Simulation summary

RPBE//r²SCAN+rVV10 gives the reaction Si2H6(g) → SiH3* + SiH3* (dissociative adsorption) at the two atoms of one dimer (bare As and bare As) on clean GaAs(001)-β2(2×4) (for a top dimer in a 2.55 nm² periodic cell) (remark: r2SCAN+rVV10 missed its lab check on barriers) an activation barrier (from the adsorbed state) of 1.80 eV, a transition-state energy (relative to the separated reactants) of 2.05 eV, a reverse barrier of 0.60 eV and an overall barrier (largest rise from any state to a later one) of 2.05 eV. ωB97M-V//r²SCAN+rVV10 predicts that the reaction Ga(CH3)2* + H* → GaCH3* + CH4(g) (elimination from an adsorbed fragment; the group's CH3 leaves with the other site's H) at the two atoms of one dimer (Ge-Ga(CH3)2 and Ge-H) on otherwise H-covered Ge(001)-2×1 (2.56 nm² cell) (remark: not checked against measurements) has an activation barrier of 2.08 eV and a reverse barrier (from the adsorbed products) of 1.41 eV. r²SCAN on r²SCAN+rVV10 geometries predicts that the reaction Si-O + H2S → Si-SH + H-O of one molecule with one Si-O bond in organosilicate glass (SiCOH) in porous form (methyl:Si = 2:3, cell formula Si27C18O45H54) (reaction at the bond whose TS lies lowest of those examined) (remark: barely checked against measurements; the glass is a bond-switching model; probably about 0.2 eV too low, to judge by coupled cluster on molecules) has an activation barrier (from the molecule's lowest state beside the bond) of 1.86 eV. HSE06-D3(BJ)//r²SCAN+rVV10 gives the ligand transfer F* + SiFCl3 → Cl* + SiF2Cl2, which hands Cl to a top La atom (originally bonded to 9 F) on LaF3(0001) facet (1.33 nm² supercell) (remark: r2SCAN+rVV10 missed its lab check on barriers; a lower path may exist; other bonds change too) an activation barrier (from the adsorbed state) of 0.36 eV, a transition-state energy (relative to the separated reactants) of -0.49 eV and a reverse barrier (from the adsorbed products) of 0.77 eV. RPBE//r²SCAN+rVV10 gives the reaction O-H* + O-Sn(NMe2)3* → (O)2Sn(NMe2)2* + HNMe2 (later ligand exchange; following O-H* + Sn(NMe2)4 → O-Sn(NMe2)3* + HNMe2; the grafted Sn is bonded to one O of the surface) on Si(100)-2×1 slab with one OH on every dimer atom on one side of the row and one H on every dimer atom on the other (cell area 1.18 nm²) (remark: r2SCAN+rVV10 missed its lab check on barriers; may be largely strain) an activation barrier of 0.36 eV, a reverse barrier (from the adsorbed products) of 0.37 eV and an overall barrier (largest rise from any state to a later one, desorption included) of 0.36 eV. HSE06-D3(BJ)//r²SCAN+rVV10 with a CCSD(T) cluster correction predicts that the etch step (*N)2Si(OH)2 + H2O(g) + H2O(g) → (*N)Si(OH)3 + *NH + H2O(g) (H2O breaking the Si-N back bond, with a second H2O as the proton's relay; once the site has reacted with 1 H2O) on β-Si3N4(10-10) slab capped with 4.5 NH2/nm² and 4.5 NH/nm² (cell area 1.32 nm²) (remark: r2SCAN+rVV10 missed its lab check on barriers) has an activation barrier (from the adsorbed state) of 2.85 eV, a transition-state energy (relative to the separated reactants) of 1.54 eV and a reverse barrier (from the adsorbed products) of 2.19 eV. HSE06-D3(BJ)//r²SCAN+rVV10 with a ωB97M-V cluster correction gives the reaction O-H* + Si(NMe2)4 → O-Si(NMe2)3* + HNMe2 (first ligand exchange) on (101) surface of α-cristobalite SiO2 with 4.9 Q³ silanols per nm² (cell area 1.63 nm²) (remark: r2SCAN+rVV10 missed its lab check on barriers) an activation barrier (from the adsorbed state) of 0.84 eV, a transition-state energy (relative to the separated reactants) of -0.18 eV, a reverse barrier (from the adsorbed products) of 1.51 eV and an overall barrier (largest rise from any state to a later one, desorption included) of 0.84 eV. HSE06-D3(BJ)//r²SCAN+rVV10 gives the reaction Sn (second layer) + Si (top layer) → Sn (top layer) + Si (second layer) (direct exchange between the top two layers; the two bonded atoms swap places directly, with no adatom or vacancy to help) on H-covered Si(001)-2×1, strained by +3.0% in its plane (2.51 nm² cell) (remark: not checked against measurements) an activation barrier (largest rise from a minimum to a saddle) of 3.24 eV and a reverse barrier (largest rise from a minimum to a saddle) of 3.07 eV. r²SCAN+rVV10 gives the etch step *AlCl2 + HCl(g) → *AlCl2-Cl + H (on 1 O) (HCl splitting its H-Cl bond; once the site has reacted with 2 HCl) on bare amorphous Al2O3 (at a site with one Al that starts bonded to O at 1.84, O at 1.87, O at 1.90, Cl at 2.12 and Cl at 2.39 Å, 1.11 nm² cell) (remark: not checked against measurements; a barrierless path may exist; a higher saddle may lie on the way; a lower path may exist; one patch of a glass that a learned potential made) an activation barrier (from the adsorbed state) of 0.66 eV, a transition-state energy (relative to the separated reactants) of -0.12 eV and a reverse barrier of 0.69 eV. HSE06-D3(BJ)//r²SCAN+rVV10 gives the ligand transfer F* + Hhfac → hfac* + HF, which hands hfac to a top Al atom (originally bonded to 5 F) on α-AlF3(11-20) slab (1.39 nm² supercell) (remark: r2SCAN+rVV10 missed its lab check on barriers) an activation barrier (from the adsorbed state) of 1.40 eV, a transition-state energy (relative to the separated reactants) of -0.18 eV and a reverse barrier (from the adsorbed products) of 0.38 eV. HSE06-D3(BJ)//r²SCAN+rVV10 gives the ligand transfer F* + SiCl2(CH3)2 → Cl* + SiFCl(CH3)2, which hands Cl to the added Ga atom (originally bonded to 6 F) on GaF3(01-12) carrying one additional GaF3 formula unit (2.01 nm² supercell) (remark: r2SCAN+rVV10 missed its lab check on barriers; a bond has opened before the start, over an unknown barrier; a higher saddle may lie on the way; the barrier may be largely the molecule's release from another site) an activation barrier (from the adsorbed state) of 1.19 eV, a transition-state energy (relative to the separated reactants) of 0.24 eV and a reverse barrier (from the adsorbed products) of 0.60 eV. r²SCAN+rVV10 gives the reaction AlCl3(g) + H* → AlCl2* + HCl(g) (exchange with a surface group; the molecule's Cl atom bonds to the surface group's H atom, and the rest of the molecule stays on the surface) at a surface In atom on hydrogen-covered InN(0001) (fractional H surface coverage 0.75, slab supercell with 1.30 nm² surface area per side) (remark: not checked against measurements) an activation barrier (from the adsorbed state) of 1.70 eV, a transition-state energy (relative to the separated reactants) of 0.02 eV and a reverse barrier (from the adsorbed products) of 0.48 eV. rev-vdW-DF2//r²SCAN+rVV10 predicts that the etch step *GaCl2 + *N + HF(g) + HF(g) → *GaCl2-F + *N-H + HF(g), where F is shared with Ga and Ga (HF splitting its H-F bond over GaCl2 and N, with a second HF as the proton's relay) on GaN (0001) slab carrying 0.75 Cl per top Ga (1.05 nm² supercell) (remark: not checked against measurements; a higher saddle may lie on the way; other bonds change too; the polar slab has an unscreened field; the saddle covers only a later part of the step) has an activation barrier (from the adsorbed state) of 1.85 eV, a transition-state energy (relative to the separated reactants) of 1.13 eV and an overall barrier (largest rise from any state to a later one, desorption included) of 1.85 eV. HSE06-D3(BJ)//r²SCAN+rVV10 gives the reaction Ga(C2H5)3(g) + H* → Ga(C2H5)2* + C2H6(g) (exchange with a surface group; the molecule's C atom bonds to the surface group's H atom, and the rest of the molecule stays on the surface) at a surface P atom on H-terminated GaP(001)-(2×2) (1 H atom per dimer, A_cell = 1.18 nm²) (remark: not checked against measurements) an activation barrier (from the adsorbed state) of 0.87 eV, a transition-state energy (relative to the separated reactants) of -0.54 eV and a reverse barrier (from the adsorbed products) of 1.15 eV. r²SCAN+rVV10 predicts that the ligand transfer F* + Al(CH3)2(OCH3) → OCH3* + AlF(CH3)2, which hands OCH3 to a top Zn atom (originally bonded to 4 F and 1 O) on fluorinated hexagonal wurtzite (P6_3mc) ZnO(10-10) with 11.9 F/nm² (1.34 nm² supercell) (remark: this method missed its lab check on barriers; a higher saddle may lie on the way; a lower path may exist; the surface is metastable, as it has a lower form) has an activation barrier (from the adsorbed state) of 1.39 eV and a transition-state energy (relative to the separated reactants) of -1.09 eV. r²SCAN+rVV10 predicts that the reaction BH2* → BH* + H* (decomposition of an adsorbed fragment; the group's H moves to a surface Si atom that is three or more bonds from its site, and its B atom bonds to a surface Si atom that is two bonds from its site) at the two atoms of one dimer (Si-BH2 and Si-H) on otherwise uncovered Si(001)-2×1 surface, one C atom buried just below the reacting site (2.36 nm² supercell) (remark: this method missed its lab check on barriers; may be too high, as neighbouring dimers tilt alike at a saddle; the surface rearranged as it relaxed) has an activation barrier of 0.87 eV. rev-vdW-DF2//r²SCAN+rVV10 gives the ligand transfer F* + Sn(acac)2 → acac* + SnF(acac), which hands acac to a top Sn atom (originally bonded to 5 O and 1 F) on surface-fluorinated rutile-type SnO2(110) with an areal F density of 9.3 nm⁻² (1.29 nm² supercell) (remark: r2SCAN+rVV10 missed its lab check on barriers; a higher saddle may lie on the way; a lower path may exist; a structure isn't fully relaxed; crowded by its periodic images; its electronic state is in doubt; sensitive to the slab's thickness; the saddle may be that of another motion) an activation barrier (from the adsorbed state) of 3.56 eV, a transition-state energy (relative to the separated reactants) of -0.43 eV and a reverse barrier (from the adsorbed products) of 0.53 eV. r²SCAN+rVV10 gives the etch step CCl4(g) → CCl3 (on 2 Mo) + Cl (on 2 Mo), where the CCl3 is held only through its Cl, with no bond from its C to the surface (CCl4 breaking its C-Cl bond) on bare beta-Mo2N(001) (1.44 nm² supercell) (remark: not checked against measurements; no saddle was found; r2SCAN+rVV10's magnetism here may be an artefact; the surface is metastable, as it has a lower form) an activation barrier (from the start of the path) of 0.00 eV. rev-vdW-DF2 on r²SCAN+rVV10 geometries predicts that the reaction Si-O + CH3OH → Si-OCH3 + H-O of one molecule with one Si-O bond in glassy La2Si2O7 (at one 1.62 Å bond between the attacked Si (bonded to 4 O) and the leaving O (bonded to 1 Si and 2 La, at 85° and 125° to the bond), selected for its low transition state) (remark: barely checked against measurements; a learned potential made the glass; other bonds change too; probably about 0.2 eV too low, to judge by coupled cluster on molecules; the search is unsure in glasses with a metal; includes the molecule's move from another atom, where it may react more easily) has an activation barrier (from the molecule's lowest state beside the bond) of 0.96 eV. RPBE//r²SCAN+rVV10 gives the reaction N2H4 → NHNH2* + H* (dissociative adsorption) on bare TiO2 anatase (101) (cell area 1.16 nm²) (remark: r2SCAN+rVV10 missed its lab check on barriers; a higher saddle may lie on the way) an activation barrier (from the adsorbed state) of 1.21 eV, a transition-state energy (relative to the separated reactants) of 0.58 eV and a reverse barrier of 0.26 eV. rev-vdW-DF2//r²SCAN+rVV10 predicts that the reaction O-SnCl3* + H2O → O-SnCl2(OH)* + HCl (co-reactant's ligand exchange; following O-H* + SnCl4 → O-SnCl3* + HCl; the grafted Sn is bonded to one O and one OH of the surface) on OH-functionalized amorphous InGaZnO4 (6.9 groups/nm²) (cell area 1.16 nm²) (remark: r2SCAN+rVV10 missed its lab check on barriers; a higher saddle may lie on the way; no saddle was found; one patch of a glass that a learned potential made; other bonds change too) has an activation barrier (from the adsorbed state) of 1.26 eV. rev-vdW-DF2//r²SCAN+rVV10 predicts that the ligand transfer Cl* + Zn(C2H5)2 → C2H5* + ZnCl(C2H5), which hands C2H5 to a top Cu atom (originally bonded to 3 Cl) on CuCl(110) facet (1.60 nm² supercell) (remark: r2SCAN+rVV10 missed its lab check on barriers; the saddle may be that of another motion; the whole slab distorted, so it may not be the real surface) has an activation barrier (from the adsorbed state) of 0.54 eV, a transition-state energy (relative to the separated reactants) of -0.06 eV and a reverse barrier (from the adsorbed products) of 0.09 eV. r²SCAN+rVV10 gives the reaction N-TiBr3* + NH3 → N-TiBr2(NH2)* + HBr (co-reactant's ligand exchange; following N-H* + TiBr4 → N-TiBr3* + HBr; the grafted Ti is bonded to one N and two NH of the surface) on NH-terminated TiN(111) with NH at every N site of the next layer (0.93 nm² supercell) (remark: this method missed its lab check on barriers; a higher saddle may lie on the way; a lower path may exist) an activation barrier (from the adsorbed state) of 1.73 eV, a transition-state energy (relative to the separated reactants) of 1.03 eV, a reverse barrier (from the adsorbed products) of 0.09 eV and an overall barrier (largest rise from any state to a later one, desorption included) of 1.93 eV. r²SCAN on r²SCAN+rVV10 geometries gives the reaction Ge-O + CH3OH → Ge-OCH3 + H-O of one molecule with one Ge-O bond in glassy GeO2 (typical-bond average, N = 3) (remark: barely checked against measurements; a learned potential made the glass; probably about 0.2 eV too low, to judge by coupled cluster on molecules; at some sites the attacked bond doesn't fully break; at some sites a higher saddle may lie on the way; at some sites it includes the molecule's move from another atom, where it may react more easily) an activation barrier (from the molecule's lowest state beside the bond) of 1.28 eV.